First-principles data

compound & space group & functional & result \\
\hline
Na6NpO6 & R-3 & r2SCAN meta-GGA & electron density-of-states effective mass 9.4 mₑ; effective DOS Nc (T = 300 K) 7.2e+20 cm^-3; splitting between the lowest CB and the next like-spin CB 0.00 eV; energy separation to the opposite-spin conduction band minimum 0.13 eV; mh* (DOS) 32 mₑ; VB effective density of states at 300 K 4.5e+21 cm^-3 \\
SnMnNi2O6 & R3 & r2SCAN+U & electron density-of-states effective mass 3.6 mₑ; effective DOS Nc (T = 300 K) 1.7e+20 cm^-3; splitting between the lowest CB and the next like-spin CB 0.55 eV; energy separation to the opposite-spin conduction band minimum 0.98 eV; hole effective mass mp* 5.4 mₑ; mh* (DOS) 11 mₑ \\
RaPtH6 & R-3m & r2SCAN meta-GGA & electron density-of-states effective mass 1.3 mₑ; effective DOS Nc (T = 300 K) 3.6e+19 cm^-3; CB1–CB2 separation 3.44 eV; hole effective mass mp* 1.4 mₑ; mh* (DOS) 5.2 mₑ; VB effective density of states at 300 K 3e+20 cm^-3 \\
Cu5Cr2O18P4 & C2 & r2SCAN+U & electron density-of-states effective mass 17 mₑ; effective DOS Nc (T = 300 K) 1.7e+21 cm^-3; splitting between the lowest CB and the next like-spin CB 0.60 eV; hole effective mass mp* 9.7 mₑ; mh* (DOS) 6.4 mₑ; VB effective density of states at 300 K 4.1e+20 cm^-3 \\